Simulation summary

compound & symmetry & method & remark & harmonic average of the effective mass of holes over crystal directions [m₀] \\
\hline
trigonal TiSiC2 & P3m1 & DFT (LDA) & doubtful & 0.700 \\
Na5LiS6 & Amm2 & DFT-PBEsol & - & 0.927 \\